Compound; Space group; Method; Remark; ΔEf [eV atom⁻¹]
BeCdSn₂Bi₄; I4̄; PBEsol; -; 0.17
Sr₂TeBr₂; R3̄m; mBEEF; doubtful: it includes the strain energy of another functional's geometry; -2.26
Ta₃WN₄; P6̄m2; r2SCAN; -; -1.02
Ba2Ag2SnAs; P-6m2; HSE06; doubtful: it includes the strain energy of another functional's geometry; -0.70
tetragonal TmAgTe₂; -; r2SCAN; -; -1.03
WNbC2; Pmm2; MACE-MPA-0 (machine-learned potential); -; -0.17
TaRh₇; Fm3̄m; OFR2; -; -0.27
ZrCuAl₂; Cmcm; MS2; doubtful: it includes the strain energy of another functional's geometry; -0.43